lanthanum iron oxide LaFeO3 (space group Imma)
functional: PBEsol
net magnetic moment μ: 0.58 μB per atom
observed: LaFeO3 (orthorhombic perovskite, Pnma): saturation moment per atom 0.0088 μB (single crystal, in a saturating field, weak ferromagnetic moment of canted antiferromagnet)